Crystal & Case & Theory & Remark & Energy of mixing from Sb2Te3 and Sb2S3 as such sheets [meV/atom] \\
\hline
Sb4TeS5 & sheet & HSE06+D3(BJ) & doubtful: it includes the strain energy of another functional's geometry & 20.94 \\